## H-covered AlN(0001), neutral Ga atom on Al's site, H on three top atoms in four, 1.00 nm² cell
r²SCAN+rVV10 results
remark: this method missed its lab check
segregation energy from the fifth atomic layer to the top atomic layer (a covered site) (negative if favourable): -0.65 eV
segregation energy from the fifth atomic layer to the top atomic layer (a threefold site) (negative if favourable): -0.27 eV
segregation energy from the fifth atomic layer to the third atomic layer (negative if favourable): 0.01 eV